First-principles data

Task: estimate the DFT-r2SCAN result for La2 O3 Pa1 Te2 [P4/nmm].
Answer: density 7.71 g cm⁻³, formation energy with respect to competing phases 68 meV per atom, cohesion energy 6.40 eV atom⁻¹ and electronic DOS g(EF) 0.12 per eV per atom

Q: What does r2SCAN+rVV10 give for Sb1 Sc1 Zn1 Zr5 [C2] (remark: the magnetic order is undecided)?
A: The largest local moment is 0.19 μB, the magnetisation μ0M is 0.00 T, the magnitude of the spin polarisation P at the Fermi energy is 0.00 % and the energy by which FM order is favored over the best competing order is -1 meV per magnetic atom.

Q: What does DFT-HSE06 give for Cd2 Mg1 O3 [P3̄m1]?
A: The calculated minimum direct energy gap is 1.70 eV and the bandgap calculated with spin–orbit coupling (SOC) is 1.69 eV.

Q: What does DFT-r2SCAN give for NbGe2 [I4/mmm] (no spin)?
A: The shear modulus μ is 123 GPa and the Young's modulus of elasticity is 290 GPa.

Q: What does G0W0@r2SCAN, before the exciton give for orthorhombic perovskite calcium hafnate?
A: The calculated G₀W₀ quasiparticle gap (excitonic effects neglected) is 6.90 eV.

Q: What does DFT-r2SCAN give for CuScTiSe2S2 [P4122]?
A: The shear modulus μ is 35 GPa and the Young's modulus of elasticity is 91 GPa.

Task: estimate the r2SCAN+rVV10 result for the C1 F2 O4 S1 (100) surface [P4₂cm].
Answer: specific surface energy 0.12 J/m^2

Q: What does DFT-r2SCAN give for Cu2 La1 Si1 [P6₃/mmc]?
A: The shear modulus μ is 49 GPa and the Young's modulus of elasticity is 124 GPa.

Task: estimate the DFT-r2SCAN result for the (100) surface of Li10BaLa4Al4SiO20 [I-42m].
Answer: specific surface energy 1.28 J/m^2

Task: estimate the r2SCAN+rVV10 result for Cs1 N4 Rb1 Ta1 V1 [I4̄].
Answer: cell volume per atom 18.8 Å^3/atom

Q: What does r2SCAN+rVV10 give for O24 Ra7 Ti8 [Pm3̄m]?
A: The ΔEf is -3.19 eV atom⁻¹.

Task: estimate the r2SCANh result for TlTaF6 [P2/c].
Answer: calculated minimum direct energy gap 6.29 eV, density 6.13 g cm⁻³ and formation energy with respect to competing phases -47 meV per atom